Simulation summary

r2SCAN run on amorphous Fe72Co17P11 (remark: a learned potential made the glass) finished: density = 7.521 g/cm³, mean coordination = 12.5, mean bond length = 2.568 Å, formation energy = -0.0286 eV/atom
r2SCAN with HSE06's shift run on amorphous Si24Sb17Se59 (remark: a learned potential made the glass) finished: refractive index at 1550 nm = 2.469
r2SCAN run on amorphous TiO2-Ta2O5-Nb2O5 (24.1 mol% Ta2O5 and 21.9 mol% Nb2O5, balance TiO2) (remark: a learned potential made the glass) finished: static dielectric constant = 21.9
r2SCAN+rVV10 run on amorphous Se59Ga30Sb11 (remark: a learned potential made the glass) finished: density = 4.897 g/cm³, Young's modulus = 30.8 GPa, mean coordination = 3.07, mean bond length = 2.499 Å, formation energy = -0.493 eV/atom
r2SCAN with HSE06's shift run on amorphous Hf0.39Si0.33Zr0.28O2 (remark: a learned potential made the glass) finished: theoretical Tauc gap = 5.50 eV, refractive index at 633 nm = 1.916
r2SCAN+rVV10 run on amorphous Bi67W33 oxide (remark: a learned potential made the glass) finished: density = 7.525 g/cm³, Young's modulus = 39.6 GPa, mean coordination of the cations = 5.50, mean bond length = 2.188 Å, formation energy = -1.77 eV/atom
r2SCAN with HSE06's shift run on amorphous Zr75Hf25 oxynitride with 11% N (remark: a learned potential made the glass) finished: theoretical Tauc gap = 4.10 eV, refractive index at 633 nm = 2.261
r2SCAN run on amorphous S63As37 (remark: a learned potential made the glass) finished: static dielectric constant = 9.06
r2SCAN run on amorphous Ge31S69 (remark: a learned potential made the glass) finished: static dielectric constant = 5.73
r2SCAN with HSE06's shift run on amorphous Al2O3-TiO2-HfO2 (41.1 mol% TiO2 and 17 mol% HfO2, balance Al2O3) (remark: a learned potential made the glass) finished: theoretical Tauc gap = 4.29 eV, refractive index at 633 nm = 1.959
r2SCAN run on amorphous ZnO-Ga2O3-SnO2 (18.4 mol% SnO2 and 14.9 mol% Ga2O3, balance ZnO) (remark: a learned potential made the glass) finished: static dielectric constant = 12.6
r2SCAN with HSE06's shift run on amorphous As39S31Sb17Ga13 (remark: a learned potential made the glass; this method failed a lab check: Tauc gap, between like materials) finished: theoretical Tauc gap = 0.779 eV